DFT results

Q: What does r2SCAN meta-GGA give for Y$_{7}$Ni$_{2}$TeSe in Imm2 (+1% uniaxial deformation along [001])?
A: The average volume per atom is 26 Å3/atom.